When H interstitial at the asymmetric Σ75 (3 -4 0)/(2 -11 10) grain boundary in bcc Mo (52.2°) (position 24 in the MLIP stability order of 210 sites (most stable = 1), coverage of 0.67 solute atoms per nm²) is calculated with r2SCAN meta-GGA (remark: not checked against measurements), the solute segregation energy with respect to the most stable solute site in bulk Mo (negative for attraction) is -0.63 eV.